With r2SCAN, we obtain for LaAu6Ga4 (space group P-6m2) a volume of 18.7 Å³ per atom.

With r2SCAN, we obtain for Cr2RhPt (space group I-4m2) a density of electronic states at ε_F of 1.03 per eV per atom.